Computed values

Task: estimate the PBEsol result for wurtzite AlN with 8.33% Sr and 8.33% Si on the cation sublattice (stress-free, Al40Sr4Si4N48 SQS supercell, one configuration).
Answer: √(C_33^D/ρ) 9.75 km/s

Task: estimate the PBEsol result for RP-phase Sr3Zr2O7 ((001) film at -2% biaxial strain, space group Cmc21, the ideal Ruddlesden-Popper cell's axes a ≤ b) (remark: not checked against measurements).
Answer: polar displacement parallel to a averaged over zirconium sites 0.011 angstrom, b component of the average Zr polar displacement 0.011 angstrom, mean polar off-centring of zirconium along the c axis 0.000 angstrom and ionic polarisation using formal charges 4.5 μC/cm²

Q: What does HISS give for a Si vacancy near the interface of SiO2 on 4H-SiC(11-20) (Δz = 2.3 Å into 4H-SiC from interface 1) (remark: one site in one model; the same calculation in HSE06 missed its lab check)?
A: The Fermi level above the 4H-SiC VBM at which charge states -2 and -3 have equal formation energy is 3.61 eV.

Task: estimate the HSE06 on r²SCAN+rVV10 geometries result for Hf0.5Zr0.5O2, polar orthorhombic phase (Pca21) (zero stress, single Hf16Zr16O64 SQS, homogeneous polarization switching via the tetragonal phase).
Answer: calculated energy gap (at the transition state) 6.01 eV

Task: estimate the PBEsol result for the band of the bend of OH bonded to two Al (the 3rd highest in wavenumber of 3 such; 2 modes per cell) at the reacting site before the step O-H* + O-HfCl3* → (O)2HfCl2* + HCl (earlier: HfCl4 binds at O-H and loses Cl as HCl) on hydroxylated α-Al2O3(0001) surface with 15.3 bridging OH groups per nm² (1.4 nm² supercell) (remark: such values missed their lab check in r2SCAN+rVV10; less sure, as it couples to atoms that were held).
Answer: harmonic freq. (intensity-weighted avg.) 757 cm-1

Task: estimate the HSE06 ΔSCF on r²SCAN geometries result for a Ga atom (neighbours O at 1.80, 1.87 and 1.90 Å; H at 1.59 Å; nearest metal In at 3.03 Å; 1.59 Å from the defect) at an O vacancy holding one H (charge -1; as H on metal; the missing O was bonded to 2 In and 1 Ga; nearest metals Ga at 2.0 Å, In at 2.7 Å, In at 3.0 Å, In at 3.1 Å and In at 3.4 Å) in amorphous In-Ga-Zn oxide (In:Ga:Zn = 10:1:1) (remark: not checked against measurements; a learned potential made the glass; it may ionize in a larger cell; metals trap two of the electrons, and in HSE06 such forms are almost never as stable as charge +1; includes a lasting rearrangement of the glass; without the cell's charged background, about 0.2 eV higher per unit of positive charge).
Answer: gallium 2p core-level binding energy minus its mean value in the film without defects 0.08 eV

Q: What does r²SCAN-D4/SMD//B3LYP-D4 with 12 explicit outer waters give for the aqueous half-reaction [Ir(OH)6]²⁻ + H⁺ + e⁻ ⇌ [Ir(OH)5(H2O)]²⁻ (remark: the method's mean absolute error on like measurements is 0.30 V)?
A: The E°_red (vs. SHE) is 0.15 V.

Task: estimate the PBEsol result for Zr migration by the interstitial mechanism in monoclinic HfO2 (P21/c) (path: the lowest for long-range travel along one line, charge +2) (remark: a rival form or path lies close; not checked against measurements).
Answer: ΔV_m (> 0 if the migration barrier rises under compression) 10.7 Å^3, ∂E_m/∂ε_biax in the (001) plane, tensile strain positive -96 meV/% and strain derivative of the migration barrier for uniaxial stress along [100] (tensile strain positive) -28 meV/%

Q: What does r2SCAN give for silicon on the ruthenium sublattice at the γ_us configuration for (0001) slip by 1/3[1-100] in Ru (P63/mmc, #194)?
A: The Bader charge of Si at the site nearest the fault plane is 0.32 e, the shortest interatomic distance from Si at the site adjacent to the fault plane (closest site) is 2.582 angstrom, the Bader charge of Si far from the fault is 0.35 e, the distance between Si and its closest neighboring atom, far from the fault is 2.637 angstrom and the ΔV_rel at a site remote from the fault plane is -1.0 Å^3.

Task: estimate the B2GP-PLYP-D3(BJ)//ωB97X-D3(BJ) result for the loss of NH3 from Mo(CO)4(NH3) to give Mo(CO)4 in the gas phase (remark: not checked against measurements).
Answer: 0 K bond dissociation energy 1.36 eV

Q: What does RPBE//r²SCAN+rVV10 give for a neutral Ge atom on Si's site in (2×1) phase of H-covered Si(001) (surface cell area 2.36 nm²) (remark: r2SCAN+rVV10 missed its lab check)?
A: The sixth-layer segregation energy, referenced to the ninth layer, negative if favourable is 0.00 eV.

Q: What does r²SCAN + a Boltzmann size-effect model give for L12 Cu3Au (single-crystalline, (110) top surface, I ∥ [001], specularity parameter p = 0 at all surfaces) (remark: not checked against measurements; its bulk resistivity comes from a calculation that missed its lab check)?
A: The ρ_film (5 nm, 295 K) is 10.9 uOhm cm, the ρ_film (10 nm, 295 K) is 7.31 uOhm cm and the ρ_film (20 nm, 295 K) is 5.27 uOhm cm.

Task: estimate the HSE06 result for antisite gallium on the arsenic sublattice in CuAu-type In0.5Ga0.5As (ordered alloy, lowest-energy configuration for each charge state) (remark: not checked against measurements).
Answer: relaxation volume for q = -1, E_F at the VBM 4.1 Å^3, defect relaxation volume in charge state -1 at E_F = E_CBM -12.5 Å^3, dΔE_f/dε for (001) in-plane biaxial strain (positive in tension), q = -1, ε_F = 0 at the VBM 57 meV/%, strain coefficient of the formation energy (tension positive) for uniaxial loading along [100] of the tetragonal cell with free lateral relaxation, most negative or least positive over orientations, charge -1, Fermi level at E_V -9 meV/% and max ∂E_form/∂ε for uniaxial stress along tetragonal [100], tension positive, maximum taken over orientations, charge state q = -1, ε_F = VBM 65 meV/%

Task: estimate the r²SCAN with semicore states result for an O atom (bonded to 2 Ga and 2 Zn at 1.88 to 2.23 Å) in amorphous GaZnO_x (Ga/Zn = 2/1) (non-defective cell, melt-quench realization 1) (remark: such values missed their lab check; a learned potential made the glass).
Answer: ¹⁷O QCC (C_Q) -2.96 MHz

Q: What does transition-state theory on RPBE//r²SCAN+rVV10 give for the etch step (*Si)SiCl3 + Cl(g) → *Si• + SiCl4(g) (Cl• breaking the last Si-Si back bond; once the site has reacted with 2 Cl2) on Si(100)-(2×1) surface with every surface dimer terminated by one Cl per atom (surface unit cell of 1.18 nm²) (remark: r2SCAN+rVV10 missed its lab check on barriers; includes the strain of a crowded layer; semilocal DFT tends to lower or remove radicals' barriers)?
A: The log10 of the rate constant (s⁻¹) from the adsorbed state at 25 °C is 4.4.

Q: What does r²SCAN+rVV10 give for the reaction Sn (adatom) + In (top layer) → Sn (top layer) + In (adatom) (an adatom's exchange into the top layer) on clean (110) surface of InAs (surface cell area 1.57 nm²) (remark: not checked against measurements)?
A: The energy barrier is 0.86 eV and the ΔE‡_rev is 1.29 eV.

Task: estimate the PBEsol result for Ti_6 cluster adsorbed on Ti(0001) (adsorbed without reacting with the surface) (remark: the same calculation in r2SCAN+rVV10 missed its lab check; the program warned about an electronic state; the slab's magnetism may be an artefact).
Answer: energy of the heaped or upright form less the flat-lying form 0.32 eV

Task: estimate the RPBE result for H at the coincidence-site interface formed by joining Cu(111) to Ti(0001) (1 solute per 0.66 nm², 4:3 surface unit cell match, twist angle 30°, Ti strain -0.6% and -0.6%) (remark: the same calculation in r2SCAN missed its lab check; an idealized interface, with no sites tried inside the Ti; the conductor would break within itself first).
Answer: change in ideal work of separation per segregant atom, Rice-Wang thermodynamic model, segregant on the Ti fracture surface (negative if embrittling) -0.66 eV

Q: What does r²SCAN with semicore states give for an O atom (bonded to 1 Ga and 3 Zn at 1.84 to 2.49 Å) in amorphous mixed oxide of indium, gallium and zinc in the atomic proportions 2:1:1 (non-defective cell, melt-quench realization 3) (remark: such values missed their lab check; a learned potential made the glass)?
A: The ¹⁷O QCC (C_Q) is 4.34 MHz.

Task: estimate the rev-vdW-DF2 result for the adsorbed Ta(HCl)NCl2 species on the N-terminated (10-11) facet of ε-phase TaN (remark: some starts fell apart, so it may be short-lived).
Answer: shortest Ta–N bond length between adsorbate and surface 2.02 angstrom, shortest Ta-Ta bond length at the adsorbate/surface interface 2.73 angstrom, shortest Cl–Ta bond length between adsorbate and surface 2.50 angstrom, shortest N–Ta bond length between adsorbate and surface 2.05 angstrom, max. Ta-Cl bond length (adsorbate) 3.09 angstrom and Cl–H bond length in the adsorbate 1.30 angstrom

Task: estimate the ωB97X-D3(BJ) result for gaseous AuCl⁺ (doublet, cation of: gold monochloride).
Answer: zero-point energy E_ZP 0.018 eV and harmonic vibrational wavenumber 297 cm-1

Q: What does HSE06 give for P42/nmc-phase Hf0.5Zr0.5O2 with 6.25% Y and 6.25% Ga cation substitution, compensated by vacancies on 3.12% of the O sites (stress-free, Hf14Zr14Y2Ga2O62 SQS supercell, one configuration) (remark: not checked against measurements; the tetragonal cell is distorted, and is tetragonal only on average; the cell is held, and may deform if free)?
A: The ⟨ε_∞⟩ is 4.45.

Q: What does CCSD(T)//ωB97X-D3(BJ) give for the removal of one sulfur atom from an isolated HCS molecule to leave CH (remark: not checked against measurements)?
A: The 0 K bond dissociation energy is 5.93 eV.

Task: estimate the r2SCAN result for an O atom (bonded to 1 In, 1 Ga and 1 Zn; 3.56 Å from the defect) at interstitial H (charge +1; as a hydroxyl; nearest metals Zn at 2.5 Å, Zn at 2.5 Å, In at 2.6 Å, In at 2.8 Å and In at 3.1 Å) in InGaZnO4 in the amorphous state (remark: not checked against measurements; a learned potential made the glass; includes a lasting rearrangement of the glass; without the cell's charged background, about 0.2 eV higher per unit of positive charge; with the core hole its sign may differ).
Answer: initial-state O 1s core-level binding energy shift relative to the O average in the defect-free film -0.26 eV and initial-state O 1s core-level shift (CLS) from the same atom's binding energy in the pristine structure 0.18 eV